DFT results

- wurtzite AlN (space group P63mc), B on Al's site next to interstitial N, charge +1, spin 1, about Cs symmetry, nucleus: Al with 4 N at 1.87 to 1.90 Å, 4.2 Å from the atom with the most spin, mean of 2 alike: HSE06 (remark: the ground state is unsure; the isotropic part lacks core polarization) aluminum-27 A-tensor principal value closest to zero 5.89 MHz, aluminum-27 A-tensor principal value ranked second by magnitude 5.95 MHz, aluminum-27 A-tensor principal value with the largest magnitude 8.54 MHz